First-principles data

r2SCAN+rVV10 predicts that the reaction [C4H9O3P]H* + Hf(NMe2)4 → [C4H9O3P]Hf(NMe2)3* + HNMe2 (Hf(NMe2)4 = tetrakis(dimethylamido)hafnium) at a full inhibitor layer of butylphosphonic acid (bound by BuPO3H2 + OH* → PC4H10O3* + H2O; 4.7 per nm²), less one molecule per cell, on amorphous Ta₂O₅ with 4.7 OH/nm² (1.27 nm² cell) (remark: one patch of a glass that a learned potential made; the reference layer relaxed to a lower form; the slab has a lower form) has an interatomic distance between the reacting hydrogen and nitrogen atoms at the transition state of 1.44 Å, an interatomic distance between the reacting hafnium and oxygen atoms at the transition state of 3.53 Å, an interatomic distance between the reacting oxygen and hydrogen atoms at the transition state of 1.11 Å and an interatomic distance between the reacting hafnium and nitrogen atoms at the transition state of 2.14 Å.

r2SCAN+rVV10 predicts that the reaction O-H* + Hf(NMe2)4 → O-Hf(NMe2)3* + HNMe2 (Hf(NMe2)4 = tetrakis(dimethylamido)hafnium) at a full inhibitor layer of acetylacetone (enol) (bound by Hacac + OH* → C5H7O2* + H2O; 3.3 per nm²), less one molecule per cell, on amorphous HfO2 with 6.7 OH per nm² (1.19 nm² cell) (remark: a surface atom is drawn up, over an unknown barrier; an unconfirmed saddle; one patch of a glass that a learned potential made) has an interatomic distance between the reacting hydrogen and nitrogen atoms at the transition state of 1.40 Å, an interatomic distance between the reacting hafnium and oxygen atoms at the transition state of 2.22 Å, an interatomic distance between the reacting oxygen and hydrogen atoms at the transition state of 1.14 Å and an interatomic distance between the reacting hafnium and nitrogen atoms at the transition state of 2.24 Å.

r2SCAN+rVV10 gives the reaction O-H* + Mo(NMe2)4 → O-Mo(NMe2)3* + HNMe2 (Mo(NMe2)4 = tetrakis(dimethylamido)molybdenum) at a full inhibitor layer of acetylacetone (enol) (bound by Hacac + OH* → C5H7O2* + H2O; 3.6 per nm²), less one molecule per cell, on amorphous Al₂O₃ with 7.2 OH/nm² (1.11 nm² cell) (remark: one patch of a glass that a learned potential made; the slab has a lower form) an interatomic distance between the reacting hydrogen and nitrogen atoms at the transition state of 1.39 Å, an interatomic distance between the reacting molybdenum and oxygen atoms at the transition state of 2.17 Å, an interatomic distance between the reacting oxygen and hydrogen atoms at the transition state of 1.12 Å and an interatomic distance between the reacting molybdenum and nitrogen atoms at the transition state of 2.19 Å.

r2SCAN+rVV10 predicts that the reaction O-H* + HfCp(NMe2)3 → O-Hf(C5H5)(NMe2)2* + HNMe2 (HfCp(NMe2)3 = (cyclopentadienyl)tris(dimethylamido)hafnium) at a full inhibitor layer of trimethoxy(phenyl)silane (bound by SiPh(OMe)3 + H* → SiC8H11O2* + CH4O; 2.1 per nm²), less one molecule per cell, on amorphous SiO₂ with 4.1 OH/nm² (1.45 nm² cell) (remark: one patch of a glass that a learned potential made; the reference layer relaxed to a lower form; the slab has a lower form) has an interatomic distance between the reacting hydrogen and nitrogen atoms at the transition state of 1.37 Å, an interatomic distance between the reacting hafnium and oxygen atoms at the transition state of 3.49 Å, an interatomic distance between the reacting oxygen and hydrogen atoms at the transition state of 1.16 Å and an interatomic distance between the reacting hafnium and nitrogen atoms at the transition state of 2.16 Å.

r2SCAN+rVV10 predicts that the reaction N-H* + HfCp(NMe2)3 → N-Hf(C5H5)(NMe2)2* + HNMe2 (HfCp(NMe2)3 = (cyclopentadienyl)tris(dimethylamido)hafnium) at a full inhibitor layer of butanal (bound by butanal → C4H8O*; 0.9 per nm²) on amorphous Si3N4 with 4.3 NH2 and 4.3 NH per nm² (1.16 nm² cell) (remark: one patch of a glass that a learned potential made; the slab has a lower form) has a shorter reacting H-N distance at the transition state of 1.26 Å, a max of the two reacting H-N distances at the TS of 1.34 Å, a shorter reacting Hf-N distance at the transition state of 2.25 Å and a max of the two reacting Hf-N distances at the TS of 2.60 Å.

r2SCAN+rVV10 predicts that the reaction RuCp2 → C10H9Ru* + H* (by C-H scission, with the H going to the surface's N; RuCp2 = bis(cyclopentadienyl)ruthenium) at a full inhibitor layer of 3-hexyne (bound by hexyne → C6H9* + ½ H2; 2.8 per nm²), less one molecule per cell, on bare TiN(100) (1.78 nm² cell) has an interatomic distance between the reacting hydrogen and nitrogen atoms at the transition state of 1.24 Å, an interatomic distance between the reacting carbon and hydrogen atoms at the transition state of 1.44 Å and an interatomic distance between the reacting carbon and titanium atoms at the transition state of 2.40 Å.